| Formula | Theory | Result |
|---|---|---|
| Σ7(123) grain boundary in Cu with S at interstitial site 3 and C substituted at the tight site in a 2-fold supercell | r2SCAN (our DFT code, on a learned potential's structure, grain ang: 14, mesh ang: 32, relaxed ang: 10) | grain boundary segregation energy per defect -0.68 eV; grain-boundary energy γGB 0.51 J m⁻² |
| a Σ13(510) grain boundary in Mo with C in hole 1 and C for its roomy atom | r2SCAN | grain boundary segregation energy per defect -0.59 eV; grain-boundary energy γGB 1.21 J m⁻²; grain-boundary free volume 1.05 Å |
| Ru (20-21) GB co-doped with S (interstitial position 1) and O (large-volume substitutional position) | HSE06 (our DFT code, on a learned potential's structure, mesh ang: 32) | grain boundary segregation energy per defect -1.58 eV; grain-boundary energy γGB -1.03 J m⁻² |
| a Σ9(114) grain boundary in Cu with S for its roomy atom | r2SCAN | grain boundary segregation energy per defect -0.27 eV; grain-boundary energy γGB 0.57 J m⁻²; grain-boundary free volume 0.887 Å |
| Si-doped W Σ3(112) GB (substitution at the open site) | r2SCAN (our DFT code, on a learned potential's structure, grain ang: 18, mesh ang: 48) | grain boundary segregation energy per defect -0.28 eV |
| a Σ19(331) grain boundary in Rh with F for its roomy atom | HSE06 (our DFT code, on a learned potential's structure, coarse mesh) | grain boundary segregation energy per defect -2.70 eV; grain-boundary energy γGB -1.33 J m⁻² |
| B-doped W Σ9(114) grain boundary (interstitial site 1) | r2SCAN (our DFT code, on a learned potential's structure, coarse mesh) | grain boundary segregation energy per defect -3.97 eV; grain-boundary energy γGB -0.35 J m⁻² |
| Σ3(112) grain boundary in Cu with O in hole 1 and O in hole 2 and O for its tight atom | r2SCAN (VASP, on a learned potential's structure, cutoff ev: 450, mesh ang: 32) | grain boundary segregation energy per defect -1.10 eV |